DFT results

We ran r2SCAN on P diffusing along the (11-21)[1-100] STGB of hcp Ru (remark: this method missed its lab check) and found that its ΔE_seg (reference: most stable solute site in bulk Ru, negative = segregation favored) is -1.16 eV.